DFT results

[rev-vdW-DF2] one Al atom on a substrate-free 1H-TaS₂ single layer with an isolated S vacancy in the upper atomic plane of S, at the top of the penetration barrier: out-of-plane position relative to the sheet center plane = -1.05 angstrom, Bader charge on the Al atom = 1.95 e, Hirshfeld atomic spin moment, Al = 0.00 μ_B, spin moment of the whole cell (N↑ − N↓) = 0 μ_B, nearest-neighbour Al–S distance = 2.28 angstrom, nearest-neighbour Al–Ta distance = 2.64 angstrom
[DD-PBE0 on HSE06 geometries] monoclinic hafnium oxide (P2₁/c, no. 14), nearest-neighbor Hᵢ–V_O pair, charge -2, spin 1/2, on the O site with 4 Hf at a mean 2.20 Å, about C1 symmetry, nucleus: Hf with 7 O at 2.05 to 2.33 Å and 1 H at 2.49 Å, 5.67 Å from the atom with the most spin (remark: hardly checked against measurements for such a metal; the orbital term is left out, and may be large; the isotropic part lacks core polarization): Hf-177 isotropic HFCC = 11.7 MHz, dipolar ¹⁷⁷Hf hyperfine coupling constant T (A∥ = a_iso + 2T) = 0.22 MHz
[HSE06 on r2SCAN+rVV10 geometries] polar orthorhombic (Pca21) Hf0.5Zr0.5O2 with Ge on 6.25% of the cation sites, clamped to the polar phase's (001) plane at -1% biaxial strain, in its own lowest orientation, one quasi-random Hf15Zr15Ge2O64 cell (remark: not checked against measurements): film energy relative to the polar orthorhombic phase (Pca2_1) film = 0.0 meV per formula unit
[ωB97M-V/SMD//B3LYP-D4] second transition state in the aqueous cleavage of the Si-N bond of SiH3-NHSiH3 (a cluster model of hydrogen-rich nitride or polysilazane) by F⁻, 3 further explicit waters, etchant at 1 mol/L, associative path; at this point: H transfer: Si-N WBO (bond to leaving group) = 0.47, q_IAO(central Si) = 0.99 e, leaving-nitrogen IAO charge = -1.04 e
[DFT (PBEsol)] otherwise H-covered 4H-SiC(11-20), band of the bend of SiH bonded to three C (mixed with the motion of the slab's own bonds; skeletal bend at C bonded to four Si; the 2nd highest in wavenumber of 3 such; 8 modes per cell) at the reacting site after the step SiH4(g) → SiH3* + H* (at two bonded surface atoms (bare Si and bare C)), 1.1 nm² cell (remark: the product may have lower forms; less sure, as it couples to atoms that were held): intensity-weighted mean harmonic frequency = 772 1/cm
[r2SCAN meta-GGA] non-crystalline In–Ga–Zn oxide with [In]:[Ga]:[Zn] = 1:2:1, O atom (bonded to 2 In and 1 Zn; 3.66 Å from the defect) at interstitial H (charge -1; as H on metal; nearest metals Zn at 1.6 Å, In at 2.2 Å, Ga at 2.2 Å, Ga at 3.3 Å and Zn at 3.6 Å) (remark: not checked against measurements; a learned potential made the glass; usually not the lowest form at this charge; includes a lasting rearrangement of the glass; without the cell's charged background, about 0.2 eV higher per unit of positive charge; with the core hole its sign may differ): ΔEB(O 1s, initial state) with respect to the pristine-film O average = -0.35 eV, initial-state ΔBE(O 1s) vs. the same atom without the defect = 0.04 eV
[HISS] alpha-alumina (R-3c, no. 167), Ruᵢ defect, M_tot = 2 μ_B at q = 0, M_tot = 1 μ_B at q = -1 (remark: the spin is unsure; a lower electronic state was found; one charge is never the lowest (negative U); from an extrapolated curve; such values missed their lab check): reorganisation energy λ for q = -1, starting at the q = 0 equilibrium geometry = 3.40 eV
[transition-state theory on rev-vdW-DF2//r2SCAN+rVV10] OH-terminated amorphous SiO₂ (4.1 OH nm⁻²), SnCl4 adsorbed, surface cell area 1.45 nm², p = 10 Pa (remark: not checked against measurements; one patch of a glass that a learned potential made; the slab has a lower form): log10(θ) at adsorption-desorption equilibrium for the intact molecule, 250 °C, reactions ignored = -7.3
[transition-state theory with Eckart tunneling on ωB97M-V//ωB97X-D3(BJ)] the gas-phase reaction Mo(cyclo[CH2CHCHCHCHCHCH])(CO)2 + Si(NH2)4 → MoH(cyclo[CH2CHCHCHCHCHCH])(NHSi(NH2)3)(CO)2, second reactant: a molecular model of an amino group; surface modeled: silicon nitride (remark: not checked against measurements): log10 k at 100 °C (high-pressure limit, k in cm³ molecule⁻¹ s⁻¹) = -19.3, log10 k at 200 °C (high-pressure limit, k in cm³ molecule⁻¹ s⁻¹) = -18.5, log10 k at 300 °C (high-pressure limit, k in cm³ molecule⁻¹ s⁻¹) = -17.9, log10 k at 400 °C (high-pressure limit, k in cm³ molecule⁻¹ s⁻¹) = -17.5
[RPBE//rev-vdW-DF2] H transfer from H₂O* to hfac* to form Hhfac* and OH* on the Ru(0001) surface, Hhfac: hexafluoroacetylacetone (enol), hfac: hexafluoroacetylacetonate (remark: a lower minimum lies just before the saddle): energy barrier measured from the isolated adsorbed reactants = 0.26 eV
[LAK on r2SCAN geometries] InGaZnO₄ (amorphous), O atom (bonded to 1 In and 2 Zn; to 1 In and 3 Zn without the defect; 3.24 Å from the defect) at an O vacancy (charge +2; the missing O was bonded to 2 Ga and 1 Zn; nearest metals Zn at 1.6 Å, Ga at 2.3 Å, Ga at 2.3 Å, Ga at 2.6 Å and Ga at 3.2 Å) (remark: such values missed their lab check; a learned potential made the glass): C_Q(¹⁷O) = 4.20 MHz
[r2SCAN+rVV10] tetragonal (P42/nmc) ZrO2 with Sr on 6.25% of the cation sites and compensating vacancies on 3.12% of the O sites, with the dopants filling adjacent cation planes in turn, normal to the polar phase's c axis, stress-free, Zr30Sr2O62 cell (remark: this method missed its lab check; the tetragonal cell is distorted, and is tetragonal only on average): mean static dielectric constant at fixed strain = 31.5, lowest principal static dielectric constant at constant strain = 27.5, ε2^S (static, ε1^S ≤ ε2^S ≤ ε3^S, principal values) = 31.9, largest principal static εr at constant strain = 35.0